DFT results

W(110) (clean surface), reaction HfI4 → HfI3* + I*, 1.13 nm² surface unit cell
functional: r2SCAN+rVV10
Bader atomic charge of the W atom taking part in the reaction, at the transition state: -0.19 e
Bader atomic charge of the Hf atom taking part in the reaction, at the transition state: 1.36 e
Bader atomic charge of the I atom taking part in the reaction, at the transition state: -0.46 e